Computed values

Task: estimate the PBE+D3(BJ) result for CdZnS2 in Pm ((001) in-plane biaxial strain of +0.75%).
Answer: harmonic mean of the directional hole effective masses 0.363 m₀

Task: estimate the PW91+U result for MgMnSSe in Pmm2 (remark: not the ground state).
Answer: calculated VBM–CBM gap 1.80 eV

Task: estimate the optB88-vdW result for PtAg3 in P2/m (remark: doubtful: it includes the strain energy of another functional's geometry).
Answer: E_f 0.00 eV/atom

Task: estimate the MS2 result for Sr2TiRuO6 in P4/mmm (remark: doubtful: it includes the strain energy of another functional's geometry).
Answer: E_f -2.68 eV/atom